{"compound": "WSSe", "system": "two-dimensional (2D) nanosheet, biaxial in-plane strain ε = +0.8%", "method": "Stillinger-Weber (force field)", "energy difference ΔE with respect to the unstrained lattice [meV atom⁻¹]": 1.800, "mean normal membrane stress (tension positive) [N/m]": 1.181}
{"compound": "tetragonal Ga6P5As", "space_group": "P-4m2", "system": "ε_[100] = -0.5%, uniaxial", "method": "GFN1-xTB (tight binding)", "energy difference ΔE with respect to the unstrained lattice [meV atom⁻¹]": 0.174, "uniaxial stress (+ tensile, − compressive) [GPa]": -0.494}
{"compound": "3R-GaSe", "system": "-0.75% (0001) biaxial strain", "method": "rVV10", "energy difference ΔE with respect to the unstrained lattice [meV atom⁻¹]": 0.919, "mean in-plane stress (negative in compression) [GPa]": -0.779}
{"compound": "α-NiS", "system": "+1.2% (0001) biaxial strain", "method": "PET-OMat-S (machine-learned potential)", "energy difference ΔE with respect to the unstrained lattice [meV atom⁻¹]": 2.160, "mean in-plane stress (negative in compression) [GPa]": 2.212}
{"compound": "InAlO3", "space_group": "Cm", "system": "-1% biaxial strain in the (001) plane", "method": "GGA-PBEsol", "energy difference ΔE with respect to the unstrained lattice [meV atom⁻¹]": 1.557, "mean in-plane stress (negative in compression) [GPa]": -1.956}
{"compound": "trigonal ordered In0.5Sc0.5N", "space_group": "P3m1", "system": "ε_[1-100] = -2%, uniaxial", "method": "GGA-PBEsol", "energy difference ΔE with respect to the unstrained lattice [meV atom⁻¹]": 2.540, "uniaxial stress (+ tensile, − compressive) [GPa]": -2.660}
{"compound": "rhombohedral CdZn3SSe3", "space_group": "R3m", "system": "ε_[1-100] = -2%, uniaxial", "method": "Stillinger-Weber (force field)", "energy difference ΔE with respect to the unstrained lattice [meV atom⁻¹]": 2.893, "uniaxial stress (+ tensile, − compressive) [GPa]": -2.020}
{"compound": "trigonal PbGe2SnTe5", "space_group": "P3m1", "system": "+1% (0001) biaxial strain", "method": "rev-vdW-DF2", "energy difference ΔE with respect to the unstrained lattice [meV atom⁻¹]": 0.867, "mean in-plane stress (negative in compression) [GPa]": 0.472}
{"compound": "osbornite (TiN)", "system": "+0.8% (111) biaxial strain", "method": "MEAM (force field)", "energy difference ΔE with respect to the unstrained lattice [meV atom⁻¹]": 2.315, "mean in-plane stress (negative in compression) [GPa]": 4.784}
{"compound": "8H-SiC", "space_group": "P63mc", "system": "+1% uniaxial strain along [1-100]", "method": "GGA-PBE", "energy difference ΔE with respect to the unstrained lattice [meV atom⁻¹]": 1.460, "uniaxial stress (+ tensile, − compressive) [GPa]": 4.514}
{"compound": "orthorhombic TiWO5", "space_group": "Pmn21", "system": "-0.5% (010) biaxial strain", "method": "GGA-PBEsol", "energy difference ΔE with respect to the unstrained lattice [meV atom⁻¹]": 0.919, "mean in-plane stress (negative in compression) [GPa]": -1.981}
{"compound": "cubic WN2", "space_group": "Fd-3m", "system": "uniaxial strain ∥ [001]: +4.5%, transverse dimensions constant", "method": "GGA-PBEsol", "energy difference ΔE with respect to the unstrained lattice [meV atom⁻¹]": 23.54, "uniaxial stress (+ tensile, − compressive) [GPa]": 6.575}